Computed values

r²SCAN gives Mg2BeSi3N6 in P21 a computed minimum direct band gap of 5.03 eV.
r²SCAN predicts that Ag3Ta3O6(BO3)2 in No. 189 has an optical permittivity ε_opt of 4.58, a minimum optical vibrational frequency of -60 cm^-1 and a highest zone-centre vibrational frequency including the LO shift of 1424 cm^-1.
r2SCAN+rVV10 gives PtP2H2 in No. 14 a net magnetic moment μ of 0.00 μ_B/atom.
HSE predicts that YAgS2 in I41md has a net magnetic moment μ of 0.00 μ_B/atom.